Computed values

## HgNa2SiTe4 [I-42m, #121]
r2SCAN meta-GGA results
magnetic moment: 0.00 μ_B/atom

## ordered Cd0.25Zn0.75Se [Pmn21, #31], temperature: 600, bands: hse06, carriers: holes, doping: 19
AMSET without the carriers' screening of phonons (r²SCAN's bands fitted to HSE06's, without spin-orbit coupling) results
AMSET-calculated hole mobility μ_h at 600 K: 8 cm² V⁻¹ s⁻¹
AMSET hole mobility along the second-best axis at 600 K: 8 cm² V⁻¹ s⁻¹
relative contribution of polar optical phonons to hole scattering in the pure crystal at 600 K: 95 %
hole POP scattering rate at 600 K (undoped crystal): 204.7 per ps
μ_p from AMSET at 600 K and 10¹⁹ holes/cm³: 7 cm² V⁻¹ s⁻¹
σ (p = 10¹⁹ cm⁻³, 600 K, AMSET): 11 S/cm

## GaInAg2Te4 [I-4, #82]
r2SCAN meta-GGA results
κ_lat along the a axis at room temperature from the phonon Boltzmann equation in r2SCAN: 1.73 W m⁻¹ K⁻¹
κ_ph(300 K) parallel to b from the Peierls–Boltzmann equation at the r²SCAN level: 1.73 W m⁻¹ K⁻¹
phonon thermal conductivity along the c axis at room temperature from r2SCAN Boltzmann transport calculations: 1.64 W m⁻¹ K⁻¹
phonon mean free path at 50% cumulative lattice thermal conductivity at room temperature (BTE, r2SCAN): 106.4 nm
isotopically pure average lattice thermal conductivity at room temperature (r2SCAN, BTE): 1.70 W m⁻¹ K⁻¹
relative weight of four-phonon processes in the scattering of heat-conducting phonons at room temperature (r2SCAN Boltzmann transport): 25.0 %

## Sn6Mn6Sc(10-10) [P6/mmm, #191]
r2SCAN meta-GGA results
specific surface energy: 0.94 J/m^2